DFT results

Calculations on $\mathrm{Pd_{Al}}$ in aluminum nitride (AlN) (charge +1, spin 1, about C3v symmetry, nucleus: N with 3 Al at 1.93 to 1.94 Å and 1 Pd at 2.00 Å, 2.0 Å from the atom with the most spin) with r²SCAN on HSE06 geometries yield a C$_Q$(¹⁴N) of 4.77 MHz and an atomic spin population (Voronoi partitioning) of 0.011 electrons.